First-principles data

(CH₃)₃CNH₂* → CH₃C(CH₂)(CH₃)NH₂* + H* on Ir(111) at a MeCp precoverage of 1.9 nm⁻² (in-plane cell area 1.61 nm²) was studied in RPBE//rev-vdW-DF2 (remark: the reactant is unbound in this method, so this means little), where its ETS − EIS, with the adsorbed reactant as initial state equals 1.19 eV.
Within RPBE//rev-vdW-DF2, the reaction CH3CH2OH* → CH3CHOH* + H* on Ru(0001) precovered with 11.8 F per nm² (1.02 nm² cell) is found to have an ETS − EIS, with the adsorbed reactant as initial state of 2.31 eV.